Calculated properties

Compound; Symmetry; System; Functional; Local spin population from Voronoi analysis [electrons]
diamond-cubic Ge; Fd-3m; Mn on Ge's site, at the measured lattice, charge -2, spin 5/2, about Td symmetry, nucleus: Ge with 4 Ge at 2.44 to 2.45 Å, 8.0 Å from the atom with the most spin, mean of 12 alike; r²SCAN on HSE06 geometries; 0.005